Simulation summary

DFT-r2SCAN gives the (010) surface of Ba2Sc2O5 in Ima2 a surface energy σ of 1.1 J/m^2.
r²SCAN+rVV10 gives a (110)-oriented Ga₃Sb(NO₂)₄(NO₃)₁₆ surface in I-4 (remark: may be polar) a surface energy σ of 0.3 J/m^2.
DFT-r2SCAN gives a (01-15)-oriented Ba₂PbB₆O₁₂ surface in R-3 a surface energy σ of 0.3 J/m^2.
DFT-r2SCAN gives the (110) surface of chalcopyrite ZnSiAs2 in I-42d a surface energy σ of 0.8 J/m^2.
r²SCAN+rVV10 gives the (31-1) surface of copper mercury indium telluride (CuHgInTe₃) in Cm a surface energy σ of 0.5 J/m^2.
DFT-r2SCAN predicts that a (0001)-oriented corundum-type Tl₂O₃ surface has a surface energy σ of 0.8 J/m^2.
r²SCAN+rVV10 predicts that a (20-21)-oriented ordered Sc₁.₅Al₀.₅N surface in P6₃/mmc has a surface energy σ of 1.7 J/m^2.
DFT-r2SCAN gives a (210)-oriented ordered GaAs₀.₇₅P₀.₂₅ surface in P-43m (remark: may be polar) a surface energy σ of 1.1 J/m^2.
r²SCAN+rVV10 gives a (312)-oriented Ag₂CuPTe₄ surface in I-4 a surface energy σ of 0.4 J/m^2.
DFT-r2SCAN predicts that a (100)-oriented intermetallic BaMg₁₀Al₂ surface in Fmmm has a surface energy σ of 0.8 J/m^2.
DFT-r2SCAN gives the (331) surface of PdPt7 in Fm-3m a surface energy σ of 1.9 J/m^2.
DFT-r2SCAN predicts that a (321)-oriented ordered Ag₂Te₀.₅Se₂.₅ surface in I4/m has a surface energy σ of 0.4 J/m^2.